Within rev-vdW-DF2, the band of the O-H stretch of weakly hydrogen-bonded OH bonded to Si (one mode per cell) at the reacting site after the step Mo(CO)6 → Mo(CO)5* + CO on α-cristobalite SiO2(101) with 4.9 single silanols per nm² (1.6 nm² cell) (remark: not checked against measurements; the product may have lower forms) is found to have an infrared intensity per cell for polarization perpendicular to the surface of 37 km/mol.
Within PBEsol, the band of the wag of CH2 bonded to C and N (3 modes per cell) at the reacting site after the step Si-H* + Hf(NEtMe)4 → Si-Hf(NEtMe)3* + HNEtMe on H-terminated Si(111) (one H per surface Si atom) (1.2 nm² cell) (remark: not checked against measurements; the product may have lower forms) is found to have an infrared intensity per cell for polarization perpendicular to the surface of 4.0 km/mol.